Simulation summary

SevenNet-l3i5 (machine-learned potential) predicts that Sc2MnSe4 (Fd-3m) (-1.5% uniaxial strain along [001]) has an energy relative to the unstrained cell of 0.629 meV/atom and a uniaxial stress, positive in tension of -0.527 GPa.
GGA-PBE gives half-Heusler HfNiSi (at 16 GPa) a lattice constant a of 5.626 Å, a density of 9.896 g/cm³ and a mean distance to the nearest neighbour of 2.436 Å.
GFN1-xTB (tight binding) predicts that GeSi5C6 (No. 156) (+3% axial strain in the [11-20] direction) has a volume of 12 Å³ per atom.
rigid-ion Morse (force field) predicts that Sr2TiGeO6 (No. 225) has a bulk modulus of 184 GPa.
DFT-LDA gives InB4As5 (No. 160) a formation energy of 0.1 eV per atom.
GGA-PBE predicts that PbSnPSb (R3m) has a density of states within about 0.2 eV of the Fermi level of 0.421 states/eV per atom and a mean Fermi velocity of 7.089 10⁵ m/s.
GGA-PBE predicts that CuMnRh2F12 (No. 2) (remark: not the ground state) has a density of states within about 0.4 eV of the Fermi level of 0.535 states/eV per atom, a spin polarisation near the Fermi level of 4.02 % and a largest spin moment on one atom of 2.637 μB.
WC gives hexagonal close-packed Ta (remark: doubtful: it includes the strain energy of another functional's geometry) an energy relative to the bcc structure of 287.6 meV/atom.
GGA-PBE gives GaAl6Sb7 (No. 119) (+1% equibiaxial strain in (001)) a hole mass (harmonic mean over directions) of 0.151 m_e.
GGA-PBE gives BaCd2PAs (P4mm) an electron effective mass of 0.21 electron masses.
GGA-PBE gives Hf3Sn3N8 (No. 166) (-1% equibiaxial strain in (11-20)) a theoretical smallest direct gap of 0.159 eV.
SCAN predicts that La3Ir2 (No. 148) (remark: doubtful: it includes the strain energy of another functional's geometry) has a formation energy of -0.8 eV per atom.
PBE+D3(BJ) predicts that β-BiI (+1.5% axial strain along [100] at fixed cross-section) has a hole mass (harmonic mean over directions) of 0.677 m_e, an energy relative to the unstrained cell of 0.609 meV/atom and a uniaxial stress, positive in tension of 0.333 GPa.
HSE06@PBE predicts that BaSr2Cl6 (No. 174) (under biaxial strain of -4.5% in the (0001) plane, other dimensions fixed) has a theoretical band gap of 6.0 eV.
MACE-MPA-0 (machine-learned potential) gives Sn4PbGe5 (No. 160) a volume of 30 Å³ per atom.
GGA-PBEsol predicts that HfSi2O6 (No. 21) (+2.4% [100]/[001] shear strain) has an energy relative to the unstrained cell of 0.471 meV/atom and a shear stress of 0.375 GPa.
rSCAN gives SiGe5Sb8 (Pm) a density of states within about 0.4 eV of the Fermi level of 0.244 states/eV per atom.
DFT-LDA gives rock-salt PbSe (-3% axial strain along [111] at fixed cross-section) a theoretical band gap of 0.0 eV. Experimentally, unstrained PbSe (Fm-3m) has a band gap of 0.27 eV (approximate).
GGA-PBEsol predicts that a two-dimensional (2D) nanosheet of GeBi2Te4 (-0.8% in-plane biaxial strain) (remark: doubtful) has an ionization energy of 5.1 eV.
GGA-PBEsol predicts that CuAlO2 (No. 122) (remark: doubtful) has a density of states within about 0.2 eV of the Fermi level of 0.099 states/eV per atom.
PET-MAD-S 1.6+D3(BJ) (machine-learned potential) gives ZrPtS4 (P2/m) a formation energy of -1.1 eV per atom.
GGA-PBEsol predicts that CaMg4Nd (No. 160) has a largest spin moment on one atom of 3.303 μB.
GGA-PBEsol gives InGa2BAs4 (P3m1) a theoretical band gap of 0.0 eV.
GGA-PBE gives RbKMg2F6 (Fm-3m) (remark: doubtful) a hole mass (harmonic mean over directions) of 2.659 m_e.
r2SCAN+rVV10 predicts that CdSn3Cu2O6 (No. 99) has a density of states within about 0.4 eV of the Fermi level of 0.242 states/eV per atom and a spin polarisation near the Fermi level of -7.23 %.
SevenNet-0 (machine-learned potential) predicts that MoTiTe4 (No. 123) (+1.5% equibiaxial strain in (001)) has an energy relative to the unstrained cell of 4.851 meV/atom and a mean in-plane stress, positive in tension of 1.957 GPa.
PET-OMat-S (machine-learned potential) gives AlV (No. 123) a volume of 14 Å³ per atom.
r2SCAN meta-GGA gives Ni5Zn4Ga (No. 83) a formation energy of -0.3 eV per atom.
GGA-PBE predicts that HfZrGe2O8 (No. 82) (-4.5% equibiaxial strain in (001)) has a volume of 10 Å³ per atom.
HSE06@PBE gives Mo4Te3S5 (No. 8) (-0.5% equibiaxial strain in (100)) a theoretical band gap of 1.0 eV.
r2SCAN+rVV10 predicts that Pb2SnZr3O9 (No. 164) has a volume of 14 Å³ per atom.
SevenNet-l3i5 (machine-learned potential) gives La2ScIn9 (P-3m1) (+2% biaxial strain in the (0001) plane) a volume of 27 Å³ per atom.